First-principles data

- the gas-phase dissociative electron attachment e⁻ + Ti(MeCp)Br3 → TiBr3⁻ + MeCp: B2GP-PLYP-D3(BJ)//ωB97X-D3(BJ) (remark: not checked against measurements) thermochemical threshold at 0 K 1.52 eV
- gas-phase dissociative electron attachment e⁻ + GaH(OMe)2 → Ga(OMe)2 + H⁻: B2GP-PLYP-D3(BJ)//ωB97X-D3(BJ) (remark: not checked against measurements) thermochemical threshold at 0 K 2.82 eV
- gas-phase EI fragmentation pathway TaF₂(NH₂) + e⁻ → [TaF₂]⁺ + NH₂ + 2e⁻: CCSD(T)//ωB97X-D3(BJ) (remark: not checked against measurements) thermochemical threshold at 0 K 12.63 eV
- dissociative electron attachment to gas-phase NbF₅(NH₃) producing NbF₅⁻ and NH₃: r²SCAN-D4//ωB97X-D3(BJ) (remark: not checked against measurements) thermochemical threshold at 0 K -0.37 eV
- dissociative (e,2e) reaction of gas-phase MnBr(CO) leading to neutral Mn(CO) and the Br⁺ ion: PBE0-D3(BJ)//ωB97X-D3(BJ) (remark: not checked against measurements; a ligand is only loosely held, with no true bond) thermochemical threshold at 0 K 15.66 eV
- gas-phase ion-pair formation e⁻ + BMe2(NEt2) → BMe2⁻ + NEt2⁺ (rearranged) + e⁻: B2GP-PLYP-D3(BJ)//ωB97X-D3(BJ) (remark: not checked against measurements) thermochemical threshold at 0 K 10.34 eV
- gas-phase dissociative electron attachment e⁻ + ZnEt(OEt) → Zn(OEt)⁻ + C2H5: B2GP-PLYP-D3(BJ)//ωB97X-D3(BJ) (remark: not checked against measurements) thermochemical threshold at 0 K 1.25 eV
- the gas-phase ion-pair formation e⁻ + HfCl4(NHMe2) → HfCl4⁻ + HNMe2⁺ + e⁻: ωB97M-V//ωB97X-D3(BJ) (remark: not checked against measurements) thermochemical threshold at 0 K 8.17 eV
- the gas-phase dissociative electron attachment e⁻ + CrH2 → CrH + H⁻: CCSD(T)//ωB97X-D3(BJ) (remark: not checked against measurements) thermochemical threshold at 0 K 1.42 eV
- electron-induced cleavage of a free Fe(CO)₂(NO) molecule into neutral Fe(CO)(NO), the CO⁺ fragment ion and 2 outgoing electrons: r²SCAN-D4//ωB97X-D3(BJ) (remark: not checked against measurements) thermochemical threshold at 0 K 15.58 eV
- gas-phase dissociative ionization e⁻ + TiCp2Me → TiCp2⁺ + CH3 + 2 e⁻: r²SCAN-D4//ωB97X-D3(BJ) (remark: not checked against measurements) thermochemical threshold at 0 K 7.79 eV
- the gas-phase dissociative electron attachment e⁻ + SiMe2(OMe)2 → SiMe(OMe)2 + CH3⁻: PBE0-D3(BJ)//ωB97X-D3(BJ) (remark: not checked against measurements) thermochemical threshold at 0 K 3.99 eV
- gas-phase dissociative electron attachment e⁻ + ZnHPh → ZnPh + H⁻: ωB97M-V//ωB97X-D3(BJ) (remark: not checked against measurements) thermochemical threshold at 0 K 2.63 eV
- dissociative electron ionisation of an isolated InCl(PH₃) molecule into In(PH₃)⁺, atomic chlorine and 2 outgoing electrons: r²SCAN-D4//ωB97X-D3(BJ) (remark: not checked against measurements) thermochemical threshold at 0 K 9.79 eV
- gas-phase dissociative ionization e⁻ + CH2OMe → CH3OCH + H⁺ + 2 e⁻, parent molecule: methoxymethyl radical: ωB97M-V//ωB97X-D3(BJ) (remark: not checked against measurements) thermochemical threshold at 0 K 16.83 eV
- gas-phase dissociative electron attachment e⁻ + MgH(OMe) → MgH + OCH3⁻: PBE0-D3(BJ)//ωB97X-D3(BJ) (remark: not checked against measurements) thermochemical threshold at 0 K 2.48 eV